DFT results

With HSE06 ΔSCF on r2SCAN+rVV10 geometries, we obtain for a surface Al atom (bonded to H and 3 O; 0.6 Å above the adsorbate-free surface's top heavy atom) beside reacted AlHMe2 (split into CH3Al (on O), H (on Al) and CH3 (on Al)) on clean α-Al2O3(0001) (0.73 nm⁻² coverage) (remark: its lab check passed, but had no case like this; other products may be lower) a core-level Al 2p3/2 binding-energy shift (relative to the substrate's own line) of -0.83 eV.
Calculations on the reaction PH3(g) → PH2* + H* (dissociative adsorption) at the two atoms of one dimer (bare Ge and bare Ge) on clean Ge(001)-(2×1) surface, εxx = εyy = −1.5% (slab model with a 2.48 nm² lateral cell) with transition-state theory on HSE06-D3(BJ)//r2SCAN+rVV10 (remark: r2SCAN+rVV10 missed its lab check on barriers) yield a log10 of the rate of crossing the barrier in s⁻¹ (from the gas at 1 Torr, per free site, 300 °C) of 3.2, a log10 of the rate of crossing the barrier in s⁻¹ (from the gas at 1 Torr, per free site, 400 °C) of 3.1, a log10 of the rate of crossing the barrier in s⁻¹ (from the gas at 1 Torr, per free site, 500 °C) of 3.0, a log10 of the rate constant of crossing the barrier in s⁻¹ (from the adsorbed state, 300 °C) of 4.2, a log10 of the rate constant of crossing the barrier in s⁻¹ (from the adsorbed state, 400 °C) of 5.4 and a log10 of the rate constant of crossing the barrier in s⁻¹ (from the adsorbed state, 500 °C) of 6.3.